Simulation summary

Crystal & Symmetry & Case & Method & Atomic volume [Å^3/atom] \\
\hline
SnGe & R-3m & -1.5% biaxial strain in the (11-20) plane & PBEsol & 28.3 \\
312 MAX phase Ti3C2Ge & - & - & PBE & 12.4 \\